PBE+D3(BJ) run on rhombohedral In2GaAl2N5 (space group R3m) finished: hole mass (harmonic mean over directions) = 0.471 m_e